DFT results

We ran r2SCAN+rVV10 on Rb2TlBiBr6 (space group P21/c) and found that its mean Rb Bader volume is 29.4 Å³, its mean Tl Bader volume is 31.7 Å³, its mean Bi Bader volume is 21.9 Å³ and its mean Br Bader volume is 42.8 Å³. When Ti4IrZn (space group P4/mmm) is calculated with DFT-r2SCAN, the mean Ti Bader volume is 13.1 Å³, the mean Ir Bader volume is 22.6 Å³ and the mean Zn Bader volume is 19.4 Å³. When monoclinic C12H6N4O2Zn (space group Pc) is calculated with r2SCAN+rVV10, the mean Zn Bader volume is 10.5 Å³, the mean C Bader volume is 9.9 Å³, the mean O Bader volume is 15.5 Å³, the mean N Bader volume is 13.5 Å³ and the mean H Bader volume is 6.6 Å³. When hexagonal TaVGaC (space group P6_3mc) is calculated with DFT-r2SCAN, the mean Ta Bader volume is 13.6 Å³, the mean V Bader volume is 9.6 Å³, the mean Ga Bader volume is 18.2 Å³ and the mean C Bader volume is 10.8 Å³. When orthorhombic Zr3Co2 (space group Immm) is calculated with DFT-r2SCAN, the mean Zr Bader volume is 16.3 Å³ and the mean Co Bader volume is 19.3 Å³. When hexagonal MoSeS (space group P-6m2) is calculated with r2SCAN+rVV10, the mean Mo Bader volume is 13.1 Å³, the mean Se Bader volume is 23.2 Å³ and the mean S Bader volume is 21.6 Å³. When rhombohedral Zr2Ta3W (space group R-3m) is calculated with DFT-r2SCAN, the mean Zr Bader volume is 16.0 Å³, the mean Ta Bader volume is 20.8 Å³ and the mean W Bader volume is 24.2 Å³. When rhombohedral Mg2TlIn (space group R-3m) is calculated with DFT-r2SCAN, the mean Mg Bader volume is 8.8 Å³, the mean Tl Bader volume is 38.7 Å³ and the mean In Bader volume is 39.2 Å³. We ran DFT-r2SCAN on rhombohedral Sc4Co2RuSn (space group R-3m) and found that its mean Sc Bader volume is 11.1 Å³, its mean Co Bader volume is 20.5 Å³, its mean Ru Bader volume is 27.1 Å³ and its mean Sn Bader volume is 29.9 Å³. We ran DFT-r2SCAN on Pd3AgB (space group Pm-3m) and found that its mean Pd Bader volume is 16.2 Å³, its mean Ag Bader volume is 17.0 Å³ and its mean B Bader volume is 6.3 Å³. We ran DFT-r2SCAN on hexagonal Co3Al9Si (space group P6_3/mmc) and found that its mean Co Bader volume is 23.6 Å³, its mean Al Bader volume is 9.8 Å³ and its mean Si Bader volume is 15.4 Å³. When hexagonal Zr2Co12Si7 (space group P-6) is calculated with DFT-r2SCAN, the mean Zr Bader volume is 13.0 Å³, the mean Co Bader volume is 12.0 Å³ and the mean Si Bader volume is 11.5 Å³. We ran DFT-r2SCAN on trigonal HfZr2Mn9 (space group P3m1) and found that its mean Hf Bader volume is 16.2 Å³, its mean Zr Bader volume is 15.5 Å³ and its mean Mn Bader volume is 16.0 Å³. We ran DFT-r2SCAN on rhombohedral Cu3Pt3S8 (space group R-3m) and found that its mean Cu Bader volume is 13.3 Å³, its mean Pt Bader volume is 15.7 Å³ and its mean S Bader volume is 20.7 Å³. When monoclinic PIO4 (space group C2/c) is calculated with DFT-r2SCAN, the mean P Bader volume is 2.9 Å³, the mean I Bader volume is 24.4 Å³ and the mean O Bader volume is 15.5 Å³. We ran DFT-r2SCAN on tetragonal HfTiAu2 (space group P4mm) and found that its mean Hf Bader volume is 16.8 Å³, its mean Ti Bader volume is 12.2 Å³ and its mean Au Bader volume is 21.7 Å³. We ran DFT-r2SCAN on orthorhombic NbV2Sb (space group Ama2) and found that its mean Nb Bader volume is 16.4 Å³, its mean V Bader volume is 12.5 Å³ and its mean Sb Bader volume is 22.9 Å³. When orthorhombic BaSrNi2 (space group Amm2) is calculated with DFT-r2SCAN, the mean Ba Bader volume is 31.9 Å³, the mean Sr Bader volume is 23.6 Å³ and the mean Ni Bader volume is 27.7 Å³. When monoclinic Ca2Ir2In3Ge (space group Cm) is calculated with DFT-r2SCAN, the mean Ca Bader volume is 13.8 Å³, the mean Ir Bader volume is 26.6 Å³, the mean In Bader volume is 23.5 Å³ and the mean Ge Bader volume is 19.9 Å³. We ran DFT-r2SCAN on Y4ZnN3 (space group P63/mmc) and found that its mean Y Bader volume is 14.5 Å³, its mean Zn Bader volume is 30.5 Å³ and its mean N Bader volume is 16.3 Å³. We ran DFT-r2SCAN on monoclinic Rh5CuIn6 (space group P2/m) and found that its mean Rh Bader volume is 18.2 Å³, its mean Cu Bader volume is 13.8 Å³ and its mean In Bader volume is 15.5 Å³. When hexagonal GdCo3Ga2 (space group P6/mmm) is calculated with DFT-r2SCAN, the mean Gd Bader volume is 16.9 Å³, the mean Co Bader volume is 14.1 Å³ and the mean Ga Bader volume is 15.3 Å³. We ran DFT-r2SCAN on orthorhombic BaCu2Ga3 (space group Cmcm) and found that its mean Ba Bader volume is 25.7 Å³, its mean Cu Bader volume is 15.0 Å³ and its mean Ga Bader volume is 18.7 Å³. When tetragonal Mn5Si3 (space group I4mm) is calculated with DFT-r2SCAN, the mean Mn Bader volume is 10.9 Å³ and the mean Si Bader volume is 13.9 Å³. We ran DFT-r2SCAN on tetragonal SrPtGe (space group I4_1md) and found that its mean Sr Bader volume is 18.7 Å³, its mean Pt Bader volume is 29.9 Å³ and its mean Ge Bader volume is 22.7 Å³. We ran r2SCAN+U on groatite (NaCaMn2(HPO4)2(PO4)) and found that its mean Na Bader volume is 8.8 Å³, its mean Ca Bader volume is 12.2 Å³, its mean Mn Bader volume is 10.0 Å³, its mean H Bader volume is 1.3 Å³, its mean P Bader volume is 2.8 Å³ and its mean O Bader volume is 15.4 Å³. When TmPt2 (space group Fd-3m) is calculated with DFT-r2SCAN, the mean Tm Bader volume is 14.8 Å³ and the mean Pt Bader volume is 19.9 Å³. We ran DFT-r2SCAN on cubic Sr2YTaO6 (space group Fm-3m) and found that its mean Sr Bader volume is 17.9 Å³, its mean Y Bader volume is 11.4 Å³, its mean Ta Bader volume is 8.7 Å³ and its mean O Bader volume is 14.9 Å³. When CaAu2ZnAl2 (space group P-3m1) is calculated with DFT-r2SCAN, the mean Ca Bader volume is 14.5 Å³, the mean Au Bader volume is 33.8 Å³, the mean Zn Bader volume is 14.4 Å³ and the mean Al Bader volume is 10.1 Å³. We ran r2SCAN+rVV10 on monoclinic C4H15NO12Si5 (space group P2_1) and found that its mean N Bader volume is 7.3 Å³, its mean H Bader volume is 5.0 Å³, its mean Si Bader volume is 2.7 Å³, its mean C Bader volume is 9.0 Å³ and its mean O Bader volume is 17.9 Å³. We ran DFT-r2SCAN on orthorhombic LiCuPa2S5 (space group Cmc2_1) and found that its mean Li Bader volume is 3.6 Å³, its mean Cu Bader volume is 12.2 Å³, its mean Pa Bader volume is 19.1 Å³ and its mean S Bader volume is 23.0 Å³. When YHf2Cu4Si4 (space group Immm) is calculated with DFT-r2SCAN, the mean Y Bader volume is 14.6 Å³, the mean Hf Bader volume is 13.9 Å³, the mean Cu Bader volume is 13.5 Å³ and the mean Si Bader volume is 17.7 Å³.